HSE06-D3(BJ) on r²SCAN+rVV10 geometries predicts that free-standing pristine monolayer 1T-PtSe2 (in a periodic sheet of 48 atoms) has a calculated gap between the filled and empty levels at Γ of 1.93 eV. r²SCAN+rVV10 predicts that H2O adsorbed on bare monoclinic HfO2(-111) (coverage 0.76 per nm², intact) (remark: at best metastable, as a reacted form is lower in r2SCAN+rVV10) has a sum of the net atomic Bader charges over the adsorbate of -0.01 e and an E_vac(after adsorption) − E_vac(before adsorption) of -0.20 eV. a collision-limit estimate on ωB97M(2)//PBE0-D3(BJ) with Lindemann falloff predicts that the gas-phase reaction MoOCl → MoO + Cl (remark: not checked against measurements) has a log10 of the upper limit to the rate constant in s⁻¹ at 300 °C in 100 Pa of N2 of -32.7. harmonic transition-state theory on RPBE//rev-vdW-DF2 gives the reaction Al(acac)(CH3)2* → Al(acac)(CH3)* + CH3* on Al/Co-terminated CoAl(110) (acac: acetylacetonate) (remark: the program warned about an electronic state; the reactant is unbound in this method, so this means little) a log10 k_fwd (s⁻¹) at 200 °C of 11.4, a log10 k_fwd (s⁻¹) at 300 °C of 11.8 and a log10 k_fwd (s⁻¹) at 400 °C of 12.1.